Computed values

DFT-PBEsol predicts that the (101) facet of Ag2HgBr4 [I-42m] (t_film = 5.4 Å) has an electron affinity (EA) of 4.4 eV.

DFT (LDA) predicts that the (100) surface of CaPtH4 [Immm] (5.8 Å film) has an electron affinity (EA) of 4.0 eV.

hybrid DFT (HSE06) gives a (010) film of Ga3Al2NP4 (about 8 Å thick (on the ordered crystal's own axes), with As for the outermost P) an electron affinity (EA) of 3.7 eV.

r²SCAN+rVV10 predicts that the (110) surface of Sr3BeN2O [P4/mmm] (7.9 Å film) has an electron affinity (EA) of 1.8 eV.

HISS predicts that the (100) facet of Na5H4F [C2/m] (t_film = 9.7 Å) has an electron affinity (EA) of 1.7 eV.

r²SCAN+rVV10 predicts that the (010) facet of ordered Mg0.4Cd0.6S0.8Se0.2 [Imm2] (t_film = 8.2 Å) has an electron affinity (EA) of 3.8 eV.

hybrid DFT (HSE06) predicts that the (010) facet of K4ThO4 [C2/m] (t_film = 7.5 Å) has an electron affinity (EA) of 1.1 eV.

HISS+SOC predicts that the (010) facet of Pb2HgS3 [C2/m] (t_film = 14.8 Å) has an electron affinity (EA) of 4.1 eV.

DFT (r2SCAN) gives the (100) facet of stannite-type Cu2HgSiTe4 (t_film = 6.1 Å) an electron affinity (EA) of 4.3 eV.

DFT-PBEsol gives the (100) facet of TlSe-type In0.5Ga0.5Te [I4/mcm] (t_film = 12.4 Å) an electron affinity (EA) of 4.7 eV.

r²SCAN+D3(BJ)-ATM predicts that the (010) facet of Sr2GeO4 [Fddd] (t_film = 13.0 Å) has an electron affinity (EA) of 2.2 eV.

DFT (r2SCAN) predicts that the (100) facet of Na2AgAsS4 [I-4] (t_film = 3.5 Å) has an electron affinity (EA) of 3.7 eV.

optB88-vdW predicts that a nanosheet of ordered PtS1.5Se0.5 [P2/m] (2 ML) has an electron affinity (EA) of 4.8 eV.

DFT (r2SCAN) predicts that the (010) facet of ordered In0.2Ga0.8P0.2As0.8 [Imm2] (t_film = 4.0 Å) has an electron affinity (EA) of 3.7 eV.

r²SCAN+rVV10 gives a sheet of Ge2ZrF8 [C2/m] (3 layers) an electron affinity (EA) of 2.5 eV.

HISS+SOC gives the (100) surface of IrAsTe [P21/c] (12.4 Å film) an electron affinity (EA) of 4.1 eV.

DFT (r2SCAN) gives the (001) facet of tetragonal BaWO4 (t_film = 9.4 Å) an electron affinity (EA) of 2.3 eV.

MGGAC predicts that the (100) facet of Ca2PdH4 [I4/mmm] (t_film = 7.0 Å) has an electron affinity (EA) of 3.2 eV.

r²SCAN-L gives a nanosheet of TiS2 [C2/m] (1-layer-thick film) an electron affinity (EA) of 5.7 eV.

DFT-PBEsol predicts that the (11-20) facet of Th2N2S [P-3m1] (t_film = 12.0 Å) has an electron affinity (EA) of 2.2 eV.

DFT-PBEsol gives a slab model of the (10-10) surface of RbVBr3 (thickness ≈ 13 Å, Cs substituted for the outermost Rb) an electron affinity (EA) of 2.2 eV.

hybrid DFT (HSE06) gives Ti substituting for Sc in a sheet of ScSe2 (1 in 12) an electron affinity (EA) of 4.8 eV.

DFT (LDA) gives the (010) facet of Ca2FeReO6 [P21/c] (t_film = 5.5 Å) an electron affinity (EA) of 4.5 eV.

r²SCAN+D3(BJ) predicts that a nanosheet of ScOI [C2/m] (1-layer-thick film) has an electron affinity (EA) of 3.7 eV.